Calculated properties

a free-standing (011) film of 8 cation layers cut from polar orthorhombic (Pca21) Hf0.5Zr0.5O2, polar axis c, Hf and Zr in alternate planes, 1×2 cell, with 1 × (F⁻ added on the positive face and O replaced by F on the negative face) per 75 Å² cell; r²SCAN+rVV10 (remark: not checked against measurements); percentage change from bulk in the separation of cation layers 1 and 2 (labelled from the positively polarised face) -26.8 %; percentage change from bulk in the separation of cation layers 2 and 3 (labelled from the positively polarised face) 18.7 %; percentage change from bulk in the separation of cation layers 3 and 4 (labelled from the positively polarised face) -8.4 %; percentage change from bulk in the separation of cation layers 4 and 5 (labelled from the positively polarised face) 6.2 %; percentage change from bulk in the separation of cation layers 5 and 6 (labelled from the positively polarised face) -2.4 %; percentage change from bulk in the separation of cation layers 6 and 7 (labelled from the positively polarised face) 8.8 %
free-standing (110) slab of polar orthorhombic (Pca21) HfO2 with 3 cation layers, polar axis [001], no adsorbates; r²SCAN+rVV10 (remark: this method missed its lab check; it may have no barrier to the lower form; only metastable); percent change in the distance between cation planes 1 and 2 with respect to the bulk (counting inward from each surface and averaging the two) -7.0 %
free-standing (011) slab of polar orthorhombic (Pca21) ZrO2 with 8 cation layers, polar axis [001], no adsorbates, faces labeled by the initial (as-cut) polarization direction; r²SCAN+rVV10 (remark: this method missed its lab check; the film left that phase as it relaxed, and what it became depends on the search); percentage change from bulk in the separation of cation layers 1 and 2 (labelled from the positively polarised face) -37.0 %; percentage change from bulk in the separation of cation layers 2 and 3 (labelled from the positively polarised face) 40.2 %; percentage change from bulk in the separation of cation layers 3 and 4 (labelled from the positively polarised face) -28.9 %; percentage change from bulk in the separation of cation layers 4 and 5 (labelled from the positively polarised face) 34.7 %; percentage change from bulk in the separation of cation layers 5 and 6 (labelled from the positively polarised face) -28.7 %; percentage change from bulk in the separation of cation layers 6 and 7 (labelled from the positively polarised face) 39.9 %
free-standing α-Al2O3(11-20) thin film (corundum, R-3c, 10 cation layers), Miller indices referred to a 4.8 × 4.8 × 13.0 Å cell, clean surface; r²SCAN+rVV10 (remark: this method missed its lab check); percent change in the distance between cation planes 1 and 2 with respect to the bulk (counting inward from each surface and averaging the two) -0.8 %; percent change in the distance between cation planes 2 and 3 with respect to the bulk (counting inward from each surface and averaging the two) 0.2 %; percent change in the distance between cation planes 3 and 4 with respect to the bulk (counting inward from each surface and averaging the two) -0.1 %; percent change in the distance between cation planes 4 and 5 with respect to the bulk (counting inward from each surface and averaging the two) -0.1 %; percent change in the distance between cation planes 5 and 6 with respect to the bulk (counting inward from each surface and averaging the two) -0.1 %